{"formula": "W₄S₅Se₃", "sg": "Cm", "case": "Cm atomic arrangement with 55% mixed pairs", "xc": "GFN1-xTB (tight binding)", "energy relative to the Cm order with 45% unlike pairs [meV/atom]": -0.055}